Computed values

Crystal	Space group	Theory	Remark	Result
MgSb2Se4	C2/m	HSE06	-	optical permittivity ε_opt 8.29; refraction index 2.88; refractive index anisotropy (Δn) 0.655; R (below Eg) 0.235; clamped-ion polarisability 33.6 Å³ per formula unit
diyttrium triselenide	Fddd	HSE06	-	optical permittivity ε_opt 6.02; refraction index 2.45; refractive index anisotropy (Δn) 0.043; R (below Eg) 0.177; clamped-ion polarisability 21.3 Å³ per formula unit
strontium calcium zinc fluoride (SrCa2ZnF8)	P2/m	r2SCAN	-	optical permittivity ε_opt 2.27; ε_ion 8.46; refraction index 1.51; refractive index anisotropy (Δn) 0.014; R (below Eg) 0.041; clamped-ion polarisability 11.4 Å³ per formula unit
La3ScO6	Cmc21	HSE06	-	optical permittivity ε_opt 3.84; refraction index 1.96; refractive index anisotropy (Δn) 0.020; R (below Eg) 0.105; clamped-ion polarisability 18.9 Å³ per formula unit
CaMg14CrO16	Pmmm	HSE06	-	optical permittivity ε_opt 3.16; refraction index 1.78; refractive index anisotropy (Δn) 0.018; R (below Eg) 0.078; clamped-ion polarisability 31.1 Å³ per formula unit
elpasolite InNaK2F6	-	HSE06	-	optical permittivity ε_opt 1.95; refraction index 1.40; refractive index anisotropy (Δn) 0.000; R (below Eg) 0.027; clamped-ion polarisability 8.95 Å³ per formula unit
GaY2SbO7	Imma	HSE06	-	optical permittivity ε_opt 3.86; refraction index 1.96; refractive index anisotropy (Δn) 0.028; R (below Eg) 0.106; clamped-ion polarisability 15.4 Å³ per formula unit
lithium magnesium ruthenium hydride (LiMg2RuH7)	P63/mmc	HSE06	-	optical permittivity ε_opt 3.88; refraction index 1.97; refractive index anisotropy (Δn) 0.161; R (below Eg) 0.106; clamped-ion polarisability 11.7 Å³ per formula unit
Y3Si5ON9	Pbcm	r2SCAN	-	optical permittivity ε_opt 4.68; ε_ion 9.75; refraction index 2.16; refractive index anisotropy (Δn) 0.029; R (below Eg) 0.135; clamped-ion polarisability 28.2 Å³ per formula unit
Ba2NCl	R-3m	HSE06	-	optical permittivity ε_opt 4.43; refraction index 2.11; refractive index anisotropy (Δn) 0.138; R (below Eg) 0.127; clamped-ion polarisability 13.9 Å³ per formula unit
BaZn3C4O12	R32	HSE06	-	optical permittivity ε_opt 2.93; refraction index 1.71; refractive index anisotropy (Δn) 0.177; R (below Eg) 0.069; clamped-ion polarisability 20.6 Å³ per formula unit
SrBF10P	P-62m	r2SCAN	has imaginary modes	optical permittivity ε_opt 1.87; refraction index 1.37; refractive index anisotropy (Δn) 0.003; R (below Eg) 0.024; clamped-ion polarisability 9.13 Å³ per formula unit; ωLO,max 1135 cm⁻¹